Mn3CrF10 in No. 2; DFT (PBE); net magnetization: 0.00 μB per atom
beta-Fe2O(PO4) in I41/amd; HSE06 hybrid DFT; HSE06 band gap: 0.00 eV